[LDA] Ti (Fm3̄m): single-crystal elastic constant C44 = 53.39 GPa